Q: What does GFN1-xTB (tight binding) give for trigonal In₃P₂As (P3m1) (biaxial ε_∥ = -1.5%, (0001) plane)?
A: The volume per atom is 27 Å³ per atom.

Task: estimate the GGA-PBE result for TiNbN2 (C2/m).
Answer: density of states N(E) averaged over approximately E_F ± 0.4 eV 0.427 states/eV per atom

Q: What does GGA-PBE give for cubic W (Fm3̄m)?
A: The density of states N(E) averaged over approximately E_F ± 0.2 eV is 1.295 states/eV per atom and the ⟨v_F⟩ is 4.792 10⁵ m/s.

Task: estimate the SevenNet-l3i5+D3(BJ) (machine-learned potential) result for monoclinic AgCuCr₂O₄ (C2/m).
Answer: volume per atom 12 Å³ per atom

Task: estimate the GGA-PBEsol result for hexagonal Mo₂NbN₃ (P6̄) (uniaxial strain ∥ [0001]: -0.75%).
Answer: computed bandgap energy 0.0 eV

Task: estimate the PET-OMat-S (machine-learned potential) result for rhombohedral Li₂GeCrS₆ (R3).
Answer: formation enthalpy -0.5 eV atom⁻¹

Task: estimate the MACE-MPA-0 (machine-learned potential) result for tetragonal Li₂PbNAs (P4/mmm).
Answer: min. optical phonon freq. at Γ (imag. as negative) -58.07 cm-1

Task: estimate the DFT-LDA result for trigonal YScInN₃ (P3m1).
Answer: min. optical phonon freq. at Γ (imag. as negative) 107.9 cm-1 and mean electronic dielectric constant ε_∞ 9.360

Task: estimate the GGA-PBE result for tetragonal BaCaTi₂O₆ (P4mm).
Answer: G_VRH 42.79 GPa, E_VRH 107.0 GPa, second-order elastic constant C11 275.8 GPa, second-order elastic constant C12 62.65 GPa and second-order elastic constant C13 64.15 GPa

Task: estimate the CHGNet 0.3.0 (machine-learned potential) result for L12 Fe₃Pt (Pm3̄m) (+2% (001) biaxial strain, out-of-plane dimension fixed).
Answer: min. optical phonon freq. at Γ (imag. as negative) -52.16 cm-1

Task: estimate the PW91 result for HfZr2CN2 (I4mm) (+2.4% biaxial strain in the (001) plane).
Answer: density of states N(E) averaged over approximately E_F ± 0.2 eV 0.287 states/eV per atom, strain energy 24.42 meV per atom and mean in-plane stress σ_∥ (positive = tensile) 12.02 GPa

Q: What does GGA-PBEsol give for orthorhombic CsCuO₂ (Cmcm) (biaxial ε_∥ = +0.75%, (001) plane) (remark: doubtful)?
A: The ε_s is 7.

Q: What does PBEsol+U give for rhombohedral CrRuO₃ (R3c) (remark: not the ground state)?
A: The largest on-site spin moment is 2.395 μB.

Q: What does r2SCAN+rVV10 give for In4PO4I (C2/m)?
A: The computed bandgap energy is 0.0 eV.

Task: estimate the GGA-PBE result for orthorhombic RuNbO₄ (Cmmm) (shear strain of +1.5% between the [100] and [010] directions).
Answer: average nearest-neighbour interatomic distance 2.014 angstrom, minimum distance from O to its nearest neighbors 2.006 angstrom and longest O bond length in the first coordination shell 2.047 angstrom

Task: estimate the GFN1-xTB (tight binding) result for trigonal V₅NbC₃N₃ (P3m1).
Answer: second-order elastic constant C44 106.0 GPa

Q: What does GGA-PBE give for tetragonal K₂Ca₂AsBi (P4mm)?
A: The K_0 is 19 GPa.

Task: estimate the GGA-PBE result for tetragonal LiAlTe₂ (I4̄2d).
Answer: volume per atom 31 Å³ per atom

Task: estimate the HSEsol result for Sc2ZrGeO7 (Cmc21).
Answer: computed bandgap energy 3.4 eV

Task: estimate the PBE+rVV10L+U result for cubic BiTiO₃ (Pm3̄m) (at 8 GPa).
Answer: density of states N(E) averaged over approximately E_F ± 0.2 eV 0.440 states/eV per atom

Task: estimate the PBE+D3(BJ) result for trigonal InGa₃Se₃S (P3m1) (biaxial ε_∥ = -0.8%, (0001) plane).
Answer: unit-cell parameter a 3.757 angstrom, unit-cell edge length c 16.06 angstrom, mass density 5.014 g cm⁻³, average nearest-neighbour interatomic distance 2.483 angstrom, minimum distance from S to its nearest neighbors 2.395 angstrom and longest S bond length in the first coordination shell 2.395 angstrom

Q: What does GGA-PBEsol give for hexagonal InAlS₃ (P6₃/mmc)?
A: The min. optical phonon freq. at Γ (imag. as negative) is -36.38 cm-1.

Task: estimate the rev-vdW-DF2 result for a sheet of SnS2.
Answer: in-plane ⟨Y_2D⟩ 66.07 N/m

Q: What does GGA-PBEsol give for rhombohedral In₃Ga₂P₃As₂ (R3m) (at 4 GPa)?
A: The volume per atom is 23 Å³ per atom.